Calculations on the reaction O-H* + O-NbF4* → (O)2NbF3* + HF (later ligand exchange; following O-H* + NbF5 → O-NbF4* + HF; the grafted Nb is bonded to one O and one OH of the surface) on OH-covered a-SiO$_{2}$ with 4.1 OH nm⁻² (1.45 nm² cell) with transition-state theory on rev-vdW-DF2//r2SCAN+rVV10 (remark: r2SCAN+rVV10 missed its lab check on barriers; a lower path may exist; one patch of a glass that a learned potential made; the products lie above the transition state; the saddle may be that of another motion) yield a log10 of the rate constant of crossing the barrier in s⁻¹ (100 °C) of -1.4, a log10 of the rate constant of crossing the barrier in s⁻¹ (200 °C) of 1.8, a log10 of the rate constant of crossing the barrier in s⁻¹ (300 °C) of 3.9 and a log10 of the rate constant of crossing the barrier in s⁻¹ (400 °C) of 5.4.